RPBE//rev-vdW-DF2 run on the reaction cyclo[CCH(O)CH2CH2CCHCH2CH2]* + O* → cyclo[CCH(O)CH2CH2CCHCH2CH]* + OH* on Ir(111) finished: activation energy relative to the separately adsorbed reactants = 1.02 eV
r²SCAN+rVV10//rev-vdW-DF2 run on reaction Ru(CH2CHCHCH2)(PhEt)* + O* → Ru(CH2CHCHCH)(PhEt)* + OH* on Ru(0001), PhEt: ethylbenzene (remark: the same calculation in rev-vdW-DF2 missed its lab check) finished: activation energy relative to the separately adsorbed reactants = 1.64 eV